{"formula": "SrSc5Ru4", "sg": "P4/nmm", "xc": "r²SCAN", "calculated band gap [eV]": 0.00}
{"formula": "Zn3BeTe4", "sg": "Pmn21", "xc": "HSE06 with spin-orbit coupling", "calculated band gap [eV]": 2.30}
{"formula": "Cs6K2Au5Br3", "sg": "P4/mmm", "xc": "HSE", "calculated band gap [eV]": 0.61}
{"formula": "FeAl6Ge4S12", "sg": "I-43m", "xc": "HSE", "calculated band gap [eV]": 1.70}
{"formula": "ordered Mg0.75Zn0.25O", "sg": "C2/m", "xc": "evGW0", "calculated band gap [eV]": 5.81}
{"formula": "TaVO5", "sg": "Pnma", "case": "start: r²SCAN", "xc": "GW (G0W0@r2SCAN)", "calculated band gap [eV]": 3.99}
{"formula": "Mn4Si3P", "sg": "R3", "xc": "r²SCAN", "calculated band gap [eV]": 0.00}
{"formula": "ordered Ga0.5Al0.5N", "sg": "Pna2_1", "xc": "r²SCAN", "calculated band gap [eV]": 3.59}
{"formula": "olivine-type NaLuSiO4", "xc": "r²SCAN", "calculated band gap [eV]": 4.97}
{"formula": "Mg2Sc2Sn2O9", "sg": "P3c1", "xc": "HSE", "calculated band gap [eV]": 5.16}
{"formula": "HfGe11S24", "sg": "P2", "xc": "r2SCAN+rVV10", "calculated band gap [eV]": 2.28}
{"formula": "MgPd2Al2", "sg": "P4/mbm", "xc": "r²SCAN", "calculated band gap [eV]": 0.00}